r2SCAN+rVV10 predicts that layered hexagonal Al0.75Sc0.25N alloyed with Lu (4.17% of the cation sublattice), flat layers imposed (no applied stress, one SQS realization with cell contents Al34Sc12Lu2N48) has a mean net Bader charge of Al of 2.51 e, a mean net Bader charge of Sc of 1.88 e, a mean net Bader charge of Lu of 1.93 e and a mean net Bader charge of N of -2.33 e. r2SCAN+rVV10 predicts that layered hexagonal (held flat) AlN with Sc on 27.1% of the cation sites (clamped to the wurtzite phase's (0001) plane at -1% biaxial strain, one quasi-random Al35Sc13N48 cell) has a mean net Bader charge of Al of 2.52 e, a mean net Bader charge of Sc of 1.84 e and a mean net Bader charge of N of -2.34 e. r2SCAN+rVV10 gives layered hexagonal (held flat) AlN with Sc on 16.7% of the cation sites (clamped to the wurtzite phase's (0001) plane at +1% biaxial strain, one quasi-random Al40Sc8N48 cell) a mean net Bader charge of Al of 2.52 e, a mean net Bader charge of Sc of 1.86 e and a mean net Bader charge of N of -2.41 e. r2SCAN+rVV10 predicts that monoclinic P21/c ZrO2 co-doped with Al (9.38%) and V (9.38%) on the cation sublattice (no applied stress, one SQS realization with cell contents Zr26Al3V3O64) has a mean net Bader charge of Al of 2.59 e, a mean net Bader charge of Zr of 2.68 e, a mean net Bader charge of V of 2.35 e and a mean net Bader charge of O of -1.32 e. r2SCAN+rVV10 gives HfO2 in the orthorhombic Pbcn structure with 6.25% Al on the cation sublattice and 1.56% charge-compensating vacancies on the O sublattice (in-plane cell vectors of the polar phase's (001) plane scaled by 0% biaxial strain, own orientation of lowest energy, one special quasi-random Hf30Al2O63 cell) a mean net Bader charge of Al of 2.59 e, a mean net Bader charge of Hf of 2.74 e and a mean net Bader charge of O of -1.39 e. r2SCAN+rVV10 predicts that wurtzite Al0.75Sc0.25N alloyed with Zn and Si at 8.33% and 8.33% of the cation sites, respectively (no applied stress, one SQS realization with cell contents Al28Sc12Si4Zn4N48) has a mean net Bader charge of Al of 2.50 e, a mean net Bader charge of Si of 3.14 e, a mean net Bader charge of Sc of 1.89 e, a mean net Bader charge of Zn of 1.09 e and a mean net Bader charge of N of -2.28 e. r2SCAN+rVV10 gives wurtzite Al0.75Sc0.25N with substitutional Ca on 18.8% of cations, charge-compensated by N vacancies on 6.25% of the N sublattice (no applied stress, one SQS realization with cell contents Al27Sc12Ca9N45) a mean net Bader charge of Al of 2.48 e, a mean net Bader charge of Ca of 1.43 e, a mean net Bader charge of Sc of 1.88 e and a mean net Bader charge of N of -2.27 e. r2SCAN+rVV10 gives wurtzite AlN with Mg on 16.7% of the cation sites and Si on 16.7% of the cation sites ((0001) film at -3% biaxial strain, one quasi-random Al32Mg8Si8N48 cell) a mean net Bader charge of Al of 2.50 e, a mean net Bader charge of Mg of 1.69 e, a mean net Bader charge of Si of 3.16 e and a mean net Bader charge of N of -2.48 e. r2SCAN+rVV10 gives cubic zinc-blende AlN with 12.5% of the cations substituted by Ca and 12.5% by Hf (no applied stress, one SQS realization with cell contents Al36Ca6Hf6N48) a mean net Bader charge of Al of 2.48 e, a mean net Bader charge of Hf of 2.28 e, a mean net Bader charge of Ca of 1.42 e and a mean net Bader charge of N of -2.32 e. r2SCAN+rVV10 gives hexagonal wurtzite AlN with 2.08% anion-site P doping (no applied stress or strain, modeled with an Al48PN47 cell) a mean net Bader charge of Al of 2.50 e, a mean net Bader charge of N of -2.50 e and a mean net Bader charge of P of -2.37 e. r2SCAN+rVV10 predicts that layered hexagonal (held flat) AlN with Mg on 8.33% of the cation sites and Si on 8.33% of the cation sites (stress-free, one quasi-random Al40Mg4Si4N48 cell) has a mean net Bader charge of Al of 2.53 e, a mean net Bader charge of Mg of 1.71 e, a mean net Bader charge of Si of 3.16 e and a mean net Bader charge of N of -2.51 e. r2SCAN+rVV10 gives wurtzite Al0.67Sc0.33N with 2.08% In on the cation sublattice (no applied stress, one SQS realization with cell contents Al31Sc16InN48) a mean net Bader charge of Al of 2.49 e, a mean net Bader charge of Sc of 1.88 e, a mean net Bader charge of In of 1.50 e and a mean net Bader charge of N of -2.27 e. r2SCAN+rVV10 predicts that rock salt Al0.67Sc0.33N with Mg on 2.08% of the cation sites and Hf on 2.08% of the cation sites (stress-free, one quasi-random Al30Sc16HfMgN48 cell) has a mean net Bader charge of Al of 2.52 e, a mean net Bader charge of Sc of 1.89 e, a mean net Bader charge of Mg of 1.71 e, a mean net Bader charge of Hf of 2.42 e and a mean net Bader charge of N of -2.29 e. r2SCAN+rVV10 predicts that wurtzite AlN alloyed with Mg and Ge at 16.7% and 16.7% of the cation sites, respectively (no applied stress, one SQS realization with cell contents Al32Mg8Ge8N48) has a mean net Bader charge of Al of 2.50 e, a mean net Bader charge of Mg of 1.69 e, a mean net Bader charge of Ge of 2.06 e and a mean net Bader charge of N of -2.29 e. r2SCAN+rVV10 predicts that layered hexagonal (held flat) Al0.67Sc0.33N with B on 4.17% of the cation sites (stress-free, one quasi-random Al30Sc16B2N48 cell) has a mean net Bader charge of Al of 2.51 e, a mean net Bader charge of Sc of 1.88 e, a mean net Bader charge of B of 2.19 e and a mean net Bader charge of N of -2.29 e. r2SCAN+rVV10 predicts that wurtzite AlN alloyed with Zn and Ti at 16.7% and 16.7% of the cation sites, respectively (film orientation (0001), -3% biaxial strain, Al32Zn8Ti8N48 simulation cell, one quasi-random structure) has a mean net Bader charge of Al of 2.50 e, a mean net Bader charge of Zn of 1.10 e, a mean net Bader charge of Ti of 2.02 e and a mean net Bader charge of N of -2.19 e.